According to HSE06, MgPd5Sn [P4/mmm] has an electronic DOS in a window of about ±0.2 eV centered on the Fermi energy of 0.365 states/eV per atom, a G_VRH of 44.98 GPa, an E_VRH of 121.0 GPa, a C11 of 170.3 GPa, a C12 of 100.2 GPa and a C13 of 116.9 GPa.
At the r2SCAN level, Cd₂Ge₃O₈ [C2/m] shows a volume of 11.5 Å3/atom.
According to r2SCAN, Pb3Cd2Se5 [R-3m] (+2% uniaxial strain along [11-20], other dimensions held) has an electron effective mass of 0.20 m₀.
According to HSE06, InAl₅SbAs₅ [P3m1] (pressurized to 1 GPa) has a volume of 24.4 Å3/atom.
According to r2SCAN+SOC, Ba₄Sb₂S [I4/mmm] has a hole effective mass (harmonic mean over directions) of 0.479 m₀.
According to v2-sregTM, LuSe₅ [Cmcm] has a calculated E_gap of 0.00 eV.
At the r2SCAN level, KNaSr2Cl6 [R3] (-2.4% biaxial strain in the (10-10) plane) shows an electron effective mass of 0.45 m₀.
At the PBEsol level, Ni₂FeCo [I4̄m2] shows an electronic DOS in a window of about ±0.2 eV centered on the Fermi energy of 1.027 states/eV per atom, a ⟨v_F⟩ of 2.545 10⁵ m/s, a spin polarization ratio near the Fermi energy of -65.77 %, a highest spin moment of any atom of 2.586 Bohr magnetons, a magneto-crystalline anisotropy energy per atom (positive values indicate an easy axis) of 0.010 meV per atom and a magnetocrystalline anisotropy constant K (K > 0 for an easy axis) of 0.158 MJ/m³. When Fe0.25Co0.25Ni0.5 (alloy, Fm-3m) is measured, the magnetic anisotropy constant is 0.0004 MJ/m³ (293 K, K1; composition in %).
According to BLYP, Ba₂ScSe₄ [I4/mmm] has a calculated E_gap of 0.00 eV.
According to HSE06+D3, C₁₆H₂₈CuN₂O₂ [C2/c] (biaxially strained by -2.25% in the (100) plane, cell otherwise fixed) has a calculated E_gap of 2.84 eV.
According to PBEsol, Cs₂AlGaC₄O₁₂ [P1̄] has a volume of 13.3 Å3/atom.
At the PBEsol level, BaInVF₆ [P312] shows an enthalpy of formation of -2.85 eV/atom.